Calculated properties

## Ga6N3As2Sb (space group Cm, #8), Fe incorporated on the Ga sublattice (Fe_Ga) (site 4 of 6), 1 out of 18
MACE-MPA-0 (machine-learned potential) results
energy of substitution: 0.85 eV

## Ta2W3TiC6 (space group P4mm), N substituting for C (next to 4 Ta and 2 W), 1 in 24
r2SCAN meta-GGA results
energy of substitution: -0.86 eV

## Zr2InN (space group P63/mmc), Se substituting for N, 1 in 8
DFT (PBEsol) results
energy of substitution: 3.39 eV

## LaCu10In (space group Pmmm), Pt substituting for Cu (site 3 of 5), 1 in 20
r2SCAN meta-GGA results
energy of substitution: -1.04 eV

## Pt2LaMg2 (space group I4/mmm, #139), Co incorporated on the Pt sublattice (Co_Pt), 1 out of 10
HSE06 hybrid DFT results
energy of substitution: 3.55 eV

## A15 Nb3Al (space group Pm-3n), Re substituting for Nb, 1 in 24
r2SCAN meta-GGA results
energy of substitution: -0.34 eV

## Ga7Au2Ca3 (space group C2/m, #12), Y incorporated on the Ca sublattice (Y_Ca) (16-fold site), 1 out of 9
DFT (PBEsol) results
energy of substitution: -0.49 eV

## zirconium diboride (space group P-3m1, #164), Mo incorporated on the Zr sublattice (Mo_Zr), 1 out of 18
HSE06 hybrid DFT results
remark: doubtful: it includes the strain energy of another functional's geometry
energy of substitution: 2.73 eV

## α-silver aluminate, Pt incorporated on the Ag sublattice (Pt_Ag), 1 out of 7
HSE06 hybrid DFT results
remark: doubtful: it includes the strain energy of another functional's geometry
energy of substitution: 0.74 eV

## Au8Ca3Si3 (space group P-1, #2), Pd incorporated on the Au sublattice (Pd_Au) (site 4 of 4), 1 out of 16
HSE06 hybrid DFT results
remark: doubtful: it includes the strain energy of another functional's geometry
energy of substitution: -0.97 eV

## Pd2Al (space group Pnma), Mn substituting for Al, 1 in 8
DFT (PBEsol) results
energy of substitution: 2.04 eV

## TaNbW6 (space group P4/mmm), Mo substituting for Ta, 1 in 4
r2SCAN meta-GGA results
energy of substitution: 0.23 eV